Formula, Space group, Theory, Remark, LiCuGa2Se4–LiCuGa2S4 mixing energy (I-4 endmembers as reference) [meV/atom]
triclinic Ga2CuLiSe3S, P1, rMS-RPBEl, doubtful: it includes the strain energy of another functional's geometry, 3.741